Relaxed structures from a DFT study of interstitial Na at the threading edge (a-type) dislocation in AlN (P63mc)

They can include metastable forms and reference structures, such as a clean host or a free molecule. Learned potentials proposed many of the starting structures, and made any amorphous part.

The defect in the perfect supercell (Al336N336Na, charge -1), relaxed in r2SCAN:
673
Lattice="17.088 -18.8346 0 20.1949 18.8346 0 0 0 9.9566" pbc="T T T"
Al 32.622 4.484 0.005
Na 15.999 -16.413 0.927
N 1.545 -0.878 1.797
N 4.666 -0.902 1.841
Al 1.289 1.048 1.78
N 3.085 1.789 1.797
N 15.56 -14.354 1.889
N 18.624 -14.341 1.905
N 21.751 -14.345 1.868
N 10.87 -11.658 1.891
N 13.973 -11.652 1.894
N 23.306 -11.654 1.881
N 17.086 -11.648 1.896
N 20.203 -11.647 1.884
N 9.318 -8.969 1.885
N 12.423 -8.964 1.888
N 15.532 -8.962 1.889
N 18.642 -8.961 1.889
N 21.752 -8.961 1.886
N 24.857 -8.966 1.885
N 7.767 -6.281 1.878
N 10.872 -6.276 1.883
N 13.979 -6.275 1.886
N 17.087 -6.274 1.887
N 20.195 -6.273 1.888
N 23.303 -6.274 1.887
N 26.408 -6.278 1.887
N 29.513 -6.282 1.887
N 6.215 -3.591 1.867
N 9.321 -3.588 1.875
N 12.428 -3.586 1.881
N 15.534 -3.585 1.885
N 18.641 -3.585 1.887
N 21.747 -3.585 1.888
N 24.853 -3.587 1.888
N 27.958 -3.59 1.889
N 31.063 -3.594 1.89
N 7.77 -0.898 1.866
N 10.877 -0.897 1.876
N 13.982 -0.896 1.882
N 17.088 -0.896 1.885
N 20.194 -0.896 1.887
N 23.299 -0.897 1.888
N 26.404 -0.898 1.89
N 29.508 -0.9 1.891
N 32.611 -0.903 1.897
N 35.712 -0.889 1.905
N 6.218 1.797 1.864
N 9.327 1.795 1.874
N 12.431 1.794 1.88
N 15.536 1.793 1.883
N 18.641 1.793 1.885
N 21.745 1.793 1.887
N 24.85 1.793 1.889
N 27.953 1.793 1.891
N 31.058 1.794 1.895
N 34.191 1.772 1.889
N 7.771 4.487 1.873
N 10.877 4.485 1.879
N 13.982 4.483 1.882
N 17.088 4.482 1.884
N 20.193 4.482 1.885
N 23.299 4.482 1.887
N 26.404 4.483 1.889
N 29.51 4.484 1.893
N 32.618 4.486 1.904
N 9.323 7.176 1.881
N 12.428 7.173 1.883
N 15.534 7.171 1.884
N 18.64 7.171 1.884
N 21.747 7.171 1.884
N 24.853 7.171 1.885
N 27.959 7.173 1.888
N 10.874 9.864 1.885
N 13.979 9.86 1.885
N 17.086 9.859 1.884
N 20.193 9.859 1.881
N 23.3 9.86 1.88
N 26.408 9.861 1.882
N 15.53 12.547 1.885
N 18.638 12.547 1.881
N 21.746 12.548 1.874
N 24.856 12.548 1.875
N 17.081 15.231 1.884
N 20.19 15.24 1.868
N 23.3 15.239 1.864
Al 20.187 -15.272 2.43
Al 3.089 -1.763 2.416
Al 4.623 0.895 2.416
Al 20.211 17.058 2.431
Al 13.975 -15.245 2.499
Al 12.423 -12.553 2.486
Al 21.75 -12.56 2.468
Al 15.532 -12.55 2.481
Al 18.654 -12.544 2.476
Al 10.871 -9.863 2.478
Al 13.978 -9.857 2.48
Al 17.088 -9.858 2.483
Al 20.199 -9.86 2.476
Al 23.303 -9.866 2.473
Al 26.408 -9.868 2.473
Al 9.317 -7.173 2.471
Al 12.424 -7.17 2.475
Al 15.533 -7.17 2.477
Al 18.642 -7.171 2.478
Al 21.749 -7.172 2.476
Al 24.855 -7.175 2.476
Al 27.96 -7.178 2.476
Al 4.656 -4.481 2.457
Al 7.763 -4.482 2.462
Al 10.87 -4.481 2.469
Al 13.979 -4.481 2.474
Al 17.087 -4.482 2.476
Al 20.194 -4.482 2.477
Al 23.3 -4.483 2.477
Al 26.406 -4.486 2.478
Al 29.512 -4.489 2.478
Al 6.205 -1.79 2.45
Al 9.316 -1.792 2.462
Al 12.425 -1.792 2.47
Al 15.533 -1.792 2.474
Al 18.64 -1.793 2.476
Al 21.746 -1.793 2.477
Al 24.852 -1.794 2.478
Al 27.957 -1.797 2.48
Al 31.062 -1.8 2.484
Al 34.171 -1.814 2.476
Al 7.76 0.897 2.456
Al 10.873 0.897 2.466
Al 13.98 0.897 2.471
Al 17.087 0.897 2.474
Al 20.192 0.897 2.476
Al 23.298 0.897 2.478
Al 26.402 0.895 2.48
Al 29.506 0.893 2.482
Al 32.615 0.893 2.482
Al 6.209 3.583 2.457
Al 9.318 3.586 2.464
Al 12.426 3.586 2.47
Al 15.533 3.587 2.473
Al 18.64 3.587 2.475
Al 21.746 3.587 2.476
Al 24.852 3.587 2.478
Al 27.957 3.587 2.48
Al 31.063 3.587 2.487
Al 7.767 6.276 2.468
Al 10.873 6.276 2.47
Al 13.98 6.276 2.472
Al 17.087 6.276 2.473
Al 20.193 6.277 2.474
Al 23.3 6.277 2.475
Al 26.406 6.278 2.477
Al 29.512 6.279 2.48
Al 12.426 8.965 2.474
Al 15.533 8.965 2.473
Al 18.641 8.966 2.472
Al 21.747 8.967 2.471
Al 24.853 8.968 2.472
Al 27.96 8.969 2.475
Al 13.978 11.654 2.475
Al 17.087 11.655 2.473
Al 20.195 11.658 2.468
Al 23.3 11.659 2.465
Al 26.407 11.659 2.468
Al 15.531 14.341 2.476
Al 18.645 14.347 2.468
Al 21.749 14.354 2.457
Al 17.133 -15.142 2.723
Al 35.659 0.803 2.723
N 17.018 -17.002 2.754
N 20.2 -15.219 4.327
N 3.119 -1.816 4.31
N 4.684 0.895 4.31
N 20.172 17.02 4.327
N 13.974 -15.244 4.395
N 12.42 -12.551 4.385
N 15.518 -12.527 4.382
N 18.656 -12.52 4.375
N 21.755 -12.541 4.367
N 10.871 -9.863 4.377
N 17.087 -9.852 4.381
N 23.305 -9.858 4.372
N 26.409 -9.865 4.373
N 13.974 -9.849 4.378
N 20.2 -9.847 4.375
N 9.321 -7.176 4.371
N 12.425 -7.168 4.374
N 15.533 -7.167 4.377
N 18.641 -7.166 4.377
N 21.75 -7.166 4.376
N 24.854 -7.172 4.375
N 27.959 -7.177 4.375
N 4.668 -4.498 4.354
N 7.77 -4.487 4.362
N 10.875 -4.483 4.369
N 13.981 -4.481 4.373
N 17.087 -4.48 4.375
N 20.194 -4.48 4.376
N 23.3 -4.481 4.377
N 26.404 -4.485 4.377
N 29.508 -4.49 4.377
N 6.217 -1.797 4.351
N 9.324 -1.795 4.362
N 12.43 -1.793 4.369
N 15.535 -1.792 4.373
N 18.64 -1.792 4.375
N 21.746 -1.792 4.377
N 24.85 -1.794 4.378
N 27.954 -1.797 4.379
N 31.056 -1.801 4.382
N 34.15 -1.827 4.375
N 7.781 0.895 4.353
N 10.881 0.896 4.365
N 13.984 0.897 4.37
N 17.088 0.897 4.374
N 20.193 0.897 4.376
N 23.297 0.896 4.377
N 26.399 0.895 4.379
N 29.496 0.893 4.38
N 32.588 0.894 4.383
N 6.221 3.592 4.356
N 9.326 3.588 4.364
N 12.43 3.587 4.369
N 15.535 3.586 4.372
N 18.641 3.586 4.374
N 21.746 3.586 4.376
N 24.851 3.586 4.377
N 27.956 3.586 4.38
N 31.059 3.588 4.386
N 7.771 6.282 4.367
N 10.876 6.278 4.37
N 13.981 6.276 4.372
N 17.087 6.275 4.373
N 20.193 6.275 4.373
N 23.3 6.275 4.374
N 26.406 6.276 4.377
N 29.511 6.278 4.38
N 12.425 8.965 4.373
N 15.532 8.963 4.373
N 18.639 8.963 4.372
N 21.747 8.963 4.371
N 24.854 8.964 4.371
N 27.961 8.966 4.374
N 17.082 11.649 4.372
N 13.974 11.651 4.375
N 20.192 11.65 4.367
N 23.302 11.651 4.365
N 26.411 11.652 4.366
N 15.521 14.334 4.375
N 18.631 14.334 4.367
N 21.747 14.338 4.357
N 17.09 -15.11 4.584
N 35.61 0.824 4.584
Al 17.103 -17.051 4.697
Al 21.755 -14.346 4.946
Al 6.21 -3.586 4.945
Al 1.554 -0.959 4.928
Al 4.646 -0.89 4.921
Al 7.763 -0.896 4.944
N 1.599 0.869 4.887
Al 3.159 1.822 4.928
Al 6.217 1.789 4.936
Al 20.193 15.237 4.946
Al 23.307 15.244 4.936
Al 15.497 -14.303 5.031
Al 18.695 -14.302 5.015
Al 10.868 -11.655 4.971
Al 17.093 -11.652 4.968
Al 23.306 -11.656 4.959
Al 13.97 -11.639 4.969
Al 20.207 -11.642 4.966
Al 9.317 -8.966 4.964
Al 12.421 -8.959 4.966
Al 15.533 -8.961 4.968
Al 18.644 -8.962 4.967
Al 21.753 -8.961 4.965
Al 24.857 -8.968 4.963
Al 7.764 -6.277 4.956
Al 10.87 -6.273 4.961
Al 13.978 -6.273 4.964
Al 17.087 -6.274 4.966
Al 20.195 -6.274 4.966
Al 23.303 -6.276 4.966
Al 26.408 -6.279 4.965
Al 29.513 -6.283 4.965
Al 9.317 -3.585 4.953
Al 12.425 -3.585 4.96
Al 15.533 -3.585 4.963
Al 18.64 -3.585 4.965
Al 21.747 -3.586 4.966
Al 24.853 -3.588 4.967
Al 27.959 -3.591 4.967
Al 31.064 -3.596 4.967
Al 35.714 -0.97 5.015
Al 10.872 -0.896 4.955
Al 13.979 -0.896 4.96
Al 17.086 -0.896 4.964
Al 20.193 -0.896 4.965
Al 23.299 -0.897 4.967
Al 26.404 -0.898 4.968
Al 29.508 -0.902 4.97
Al 32.618 -0.908 4.969
Al 9.322 1.792 4.951
Al 12.428 1.793 4.958
Al 15.534 1.793 4.962
Al 18.639 1.793 4.964
Al 21.745 1.794 4.966
Al 24.849 1.793 4.967
Al 27.95 1.793 4.969
Al 31.046 1.791 4.971
Al 34.115 1.8 5.031
Al 7.768 4.483 4.953
Al 10.874 4.483 4.957
Al 13.98 4.482 4.961
Al 17.087 4.483 4.963
Al 20.193 4.484 4.964
Al 23.299 4.484 4.965
Al 26.404 4.484 4.968
Al 29.508 4.486 4.972
Al 32.612 4.489 4.98
Al 9.321 7.174 4.96
Al 12.426 7.172 4.961
Al 15.533 7.171 4.962
Al 18.64 7.173 4.963
Al 21.747 7.174 4.963
Al 24.853 7.174 4.964
Al 27.958 7.175 4.966
Al 10.873 9.863 4.963
Al 13.978 9.86 4.963
Al 17.086 9.86 4.962
Al 20.194 9.862 4.96
Al 23.3 9.864 4.959
Al 26.407 9.864 4.96
Al 15.53 12.545 4.964
Al 18.639 12.548 4.959
Al 21.748 12.553 4.953
Al 24.856 12.553 4.952
Al 17.078 15.225 4.967
N 21.781 -14.312 6.845
N 6.219 -3.595 6.844
N 1.547 -1.09 6.79
N 4.661 -0.899 6.826
N 7.775 -0.899 6.844
N 6.257 1.796 6.833
N 9.339 1.795 6.85
N 3.269 1.894 6.79
N 20.178 15.197 6.845
N 23.32 15.205 6.834
N 15.481 -14.305 6.905
N 18.688 -14.31 6.883
N 10.867 -11.655 6.871
N 13.965 -11.636 6.869
N 17.092 -11.646 6.87
N 20.204 -11.638 6.868
N 23.314 -11.643 6.858
N 9.318 -8.969 6.863
N 12.42 -8.959 6.866
N 15.532 -8.96 6.868
N 18.644 -8.957 6.866
N 21.753 -8.958 6.865
N 24.86 -8.962 6.863
N 7.768 -6.282 6.856
N 10.872 -6.275 6.86
N 13.98 -6.274 6.864
N 17.088 -6.272 6.866
N 20.196 -6.272 6.866
N 23.303 -6.273 6.865
N 26.408 -6.277 6.865
N 29.512 -6.283 6.865
N 9.323 -3.589 6.853
N 12.428 -3.586 6.859
N 15.535 -3.585 6.863
N 18.641 -3.584 6.865
N 21.747 -3.585 6.866
N 24.853 -3.586 6.867
N 27.957 -3.59 6.867
N 31.06 -3.597 6.867
N 35.717 -0.96 6.883
N 10.879 -0.897 6.854
N 13.983 -0.897 6.86
N 17.088 -0.896 6.863
N 20.194 -0.896 6.865
N 23.299 -0.896 6.867
N 26.403 -0.898 6.868
N 29.506 -0.901 6.87
N 32.612 -0.909 6.871
N 12.435 1.794 6.857
N 15.537 1.793 6.861
N 18.641 1.793 6.864
N 21.745 1.793 6.865
N 24.848 1.793 6.867
N 27.947 1.793 6.869
N 31.039 1.794 6.87
N 34.109 1.815 6.905
N 7.782 4.491 6.851
N 10.881 4.486 6.857
N 13.984 4.483 6.86
N 17.088 4.482 6.862
N 20.193 4.482 6.864
N 23.298 4.482 6.865
N 26.403 4.483 6.867
N 29.506 4.485 6.872
N 32.605 4.493 6.881
N 9.326 7.178 6.859
N 12.429 7.173 6.861
N 15.534 7.17 6.862
N 18.64 7.169 6.862
N 21.746 7.17 6.862
N 24.853 7.17 6.863
N 27.959 7.172 6.866
N 10.875 9.865 6.863
N 13.979 9.859 6.863
N 17.084 9.855 6.862
N 20.193 9.855 6.859
N 23.301 9.856 6.858
N 26.409 9.857 6.86
N 15.527 12.544 6.864
N 18.632 12.534 6.858
N 21.748 12.537 6.852
N 24.861 12.537 6.851
N 17.073 15.226 6.868
Al 1.672 0.827 6.966
N 17.085 -17.041 7.054
Al 17.09 -15.204 7.379
Al 20.234 -15.228 7.443
Al 21.76 -12.543 7.448
Al 9.318 -7.173 7.449
Al 4.667 -4.499 7.436
Al 7.766 -4.484 7.441
Al 10.872 -4.481 7.448
Al 3.113 -1.824 7.432
Al 6.21 -1.793 7.425
Al 9.319 -1.794 7.441
Al 12.427 -1.793 7.448
Al 4.688 0.904 7.432
Al 7.782 0.896 7.435
Al 10.88 0.896 7.444
Al 13.982 0.897 7.449
Al 35.692 0.872 7.379
Al 6.222 3.585 7.43
Al 9.324 3.586 7.442
Al 12.428 3.586 7.448
Al 7.77 6.279 7.445
Al 10.874 6.276 7.448
Al 21.747 8.966 7.449
Al 24.854 8.966 7.45
Al 20.194 11.654 7.446
Al 23.303 11.654 7.443
Al 26.411 11.654 7.446
Al 18.634 14.33 7.448
Al 21.753 14.342 7.43
Al 20.197 16.994 7.443
Al 13.964 -15.238 7.488
Al 12.422 -12.549 7.462
Al 15.527 -12.516 7.457
Al 18.654 -12.543 7.478
Al 10.87 -9.861 7.456
Al 17.091 -9.855 7.457
Al 20.199 -9.855 7.457
Al 23.306 -9.86 7.452
Al 26.409 -9.867 7.451
Al 13.974 -9.849 7.458
Al 12.423 -7.167 7.453
Al 15.534 -7.168 7.455
Al 18.642 -7.169 7.456
Al 21.749 -7.17 7.455
Al 24.855 -7.173 7.454
Al 27.96 -7.178 7.454
Al 13.979 -4.481 7.452
Al 17.087 -4.481 7.454
Al 20.194 -4.481 7.455
Al 23.3 -4.483 7.456
Al 26.406 -4.486 7.456
Al 29.51 -4.491 7.456
Al 15.533 -1.792 7.452
Al 18.64 -1.792 7.454
Al 21.746 -1.793 7.455
Al 24.851 -1.795 7.457
Al 27.956 -1.798 7.458
Al 31.061 -1.804 7.458
Al 34.17 -1.815 7.479
Al 17.087 0.897 7.452
Al 20.192 0.897 7.454
Al 23.297 0.896 7.456
Al 26.399 0.895 7.458
Al 29.497 0.892 7.46
Al 32.583 0.881 7.458
Al 15.534 3.586 7.451
Al 18.64 3.587 7.453
Al 21.745 3.587 7.454
Al 24.851 3.587 7.456
Al 27.955 3.586 7.459
Al 31.059 3.586 7.463
Al 13.98 6.275 7.451
Al 17.087 6.276 7.452
Al 20.193 6.276 7.452
Al 23.299 6.277 7.453
Al 26.406 6.277 7.455
Al 29.511 6.279 7.458
Al 12.426 8.965 7.452
Al 15.532 8.963 7.452
Al 18.64 8.965 7.451
Al 27.961 8.967 7.453
Al 17.084 11.649 7.452
Al 13.977 11.652 7.454
Al 15.527 14.338 7.457
N 1.903 0.694 8.866
Al 17.42 -17.234 9.232
N 17.075 -15.198 9.271
N 20.202 -15.235 9.336
N 21.754 -12.547 9.348
N 9.322 -7.178 9.349
N 4.676 -4.512 9.336
N 7.774 -4.492 9.341
N 10.876 -4.483 9.347
N 3.155 -1.86 9.324
N 6.234 -1.807 9.323
N 9.33 -1.796 9.34
N 12.432 -1.793 9.347
N 4.74 0.886 9.324
N 7.797 0.895 9.335
N 10.887 0.896 9.344
N 13.986 0.897 9.349
N 35.679 0.881 9.27
N 6.225 3.593 9.333
N 9.328 3.589 9.343
N 12.431 3.587 9.348
N 7.772 6.283 9.346
N 10.876 6.279 9.348
N 21.747 8.962 9.349
N 20.192 11.649 9.346
N 23.303 11.649 9.344
N 26.414 11.647 9.345
N 18.636 14.337 9.348
N 21.748 14.335 9.333
N 20.187 17.026 9.336
N 13.986 -15.252 9.394
N 12.426 -12.554 9.364
N 15.526 -12.485 9.354
N 18.643 -12.548 9.376
N 10.872 -9.865 9.356
N 20.197 -9.856 9.356
N 23.304 -9.86 9.352
N 26.409 -9.864 9.351
N 13.973 -9.845 9.358
N 17.091 -9.847 9.357
N 12.425 -7.167 9.353
N 15.534 -7.166 9.355
N 18.643 -7.166 9.355
N 21.749 -7.169 9.355
N 24.854 -7.173 9.354
N 27.959 -7.178 9.354
N 13.982 -4.481 9.351
N 17.088 -4.48 9.354
N 20.194 -4.48 9.355
N 23.3 -4.482 9.355
N 26.404 -4.486 9.356
N 29.508 -4.492 9.356
N 15.536 -1.792 9.351
N 18.641 -1.792 9.354
N 21.746 -1.793 9.355
N 24.85 -1.794 9.356
N 27.953 -1.798 9.357
N 31.053 -1.808 9.358
N 34.169 -1.802 9.376
N 17.089 0.897 9.352
N 20.193 0.897 9.354
N 23.296 0.896 9.356
N 26.397 0.895 9.357
N 29.492 0.891 9.36
N 32.555 0.866 9.354
N 15.536 3.586 9.351
N 18.641 3.586 9.353
N 21.746 3.586 9.354
N 24.851 3.586 9.356
N 27.957 3.586 9.359
N 31.064 3.585 9.365
N 13.981 6.276 9.35
N 17.087 6.275 9.351
N 20.193 6.274 9.352
N 23.3 6.275 9.353
N 26.407 6.275 9.355
N 29.513 6.277 9.358
N 12.426 8.966 9.352
N 15.532 8.964 9.352
N 18.639 8.963 9.35
N 24.855 8.963 9.35
N 27.963 8.964 9.353
N 13.976 11.653 9.354
N 17.083 11.651 9.351
N 15.527 14.341 9.356
Al 1.593 -0.902 9.814
Al 3.13 1.76 9.813
Al 18.619 -14.388 9.943
Al 21.75 -14.354 9.928
Al 15.552 -14.258 9.871
Al 10.87 -11.658 9.948
Al 20.2 -11.66 9.943
Al 23.304 -11.659 9.938
Al 9.318 -8.968 9.942
Al 12.42 -8.957 9.946
Al 15.535 -8.96 9.946
Al 18.646 -8.96 9.946
Al 21.751 -8.966 9.943
Al 24.856 -8.969 9.942
Al 7.766 -6.279 9.935
Al 10.87 -6.273 9.94
Al 13.979 -6.273 9.943
Al 17.088 -6.274 9.944
Al 20.196 -6.274 9.945
Al 23.302 -6.277 9.944
Al 26.407 -6.28 9.944
Al 29.513 -6.284 9.944
Al 6.215 -3.591 9.923
Al 9.319 -3.586 9.932
Al 12.426 -3.585 9.938
Al 15.533 -3.585 9.942
Al 18.64 -3.585 9.944
Al 21.747 -3.586 9.945
Al 24.853 -3.588 9.945
Al 27.958 -3.592 9.946
Al 31.064 -3.598 9.947
Al 4.672 -0.905 9.9
Al 7.77 -0.897 9.922
Al 10.875 -0.897 9.933
Al 13.98 -0.896 9.939
Al 17.087 -0.896 9.942
Al 20.193 -0.896 9.944
Al 23.298 -0.897 9.945
Al 26.403 -0.899 9.947
Al 29.507 -0.904 9.948
Al 35.75 -0.861 9.943
Al 34.104 1.731 9.871
Al 6.24 1.795 9.925
Al 9.331 1.794 9.931
Al 12.431 1.794 9.937
Al 15.535 1.794 9.94
Al 18.64 1.794 9.943
Al 21.745 1.794 9.944
Al 24.848 1.793 9.946
Al 27.948 1.792 9.949
Al 7.768 4.485 9.929
Al 10.875 4.484 9.936
Al 13.981 4.483 9.939
Al 17.087 4.483 9.941
Al 20.193 4.483 9.942
Al 23.299 4.484 9.944
Al 26.405 4.484 9.946
Al 29.511 4.484 9.949
Al 9.321 7.174 9.938
Al 12.427 7.173 9.94
Al 15.533 7.172 9.941
Al 18.64 7.173 9.941
Al 21.746 7.173 9.941
Al 24.853 7.173 9.942
Al 27.96 7.174 9.945
Al 10.873 9.863 9.942
Al 13.979 9.861 9.942
Al 17.087 9.861 9.941
Al 20.194 9.862 9.938
Al 23.3 9.863 9.937
Al 26.408 9.861 9.939
Al 15.533 12.55 9.942
Al 24.859 12.545 9.932
Al 18.641 12.551 9.938
Al 21.747 12.552 9.93
Al 17.09 15.24 9.943
Al 20.198 15.245 9.928
Al 23.313 15.221 9.926
Al 13.966 -11.632 9.953
Al 17.103 -11.638 9.954
Al 32.611 -0.923 9.955
Al 31.037 1.791 9.955
